DFT results

Q: What does HISS give for a Zn–Sn defect pair (ZnGa–SnGa) in monoclinic InGaZnO4 (indium gallium zinc oxide) (P2/m) (ordered cations, spin moment of 1 μB in the +1 charge state and 0 μB in the 0 charge state)?
A: The offset ΔQ of the potential energy curve minima for charge states +1 and 0 is 3.40 amu^½ Å and the largest shift in atomic position between the relaxed +1 and 0 charge states is 0.19 angstrom.

Task: estimate the HSE06 result for Ca on Al's site next to interstitial H in wurtzite AlN (P63mc) (net spin 1 μB at charge -1 and 0 μB at charge -2) (remark: one charge is never the lowest (negative U); the pair isn't bound at some charges).
Answer: offset ΔQ of the potential energy curve minima for charge states -1 and -2 1.58 amu^½ Å and largest shift in atomic position between the relaxed -1 and -2 charge states 0.25 angstrom